crystal; system; theory; remark; result
otherwise H-covered Si(001)-2×1 with rebonded SB steps; "reaction GeCl2(g) → GeCl2* (addition to dangling bonds; the Ge atom bridges the two sites) at two neighbouring rebonded atoms at a step's foot (bare Si and bare Si), 4.73 nm² cell"; HSE06-D3(BJ)//r2SCAN+rVV10; "not checked against measurements; one of the step's bonds has already formed"; energy of adsorption before reaction, with negative values for bound states -2.77 eV
α-cristobalite SiO₂(101) at a single-silanol coverage of 4.9 groups/nm²; etch step (*O)3Si(OCH3) + H2O(g) → (*O)2Si(OCH3)(OH) + *OH (H2O breaking the Si-O back bond), 1.63 nm² cell; HSE06-D3(BJ)//r2SCAN+rVV10; not checked against measurements; "energy change on adsorption of the intact reactant (negative if bound) -0.69 eV; relative energy of the product (separated reactants = 0) 0.66 eV; product energy relative to the separated reactants at the best site found -0.08 eV"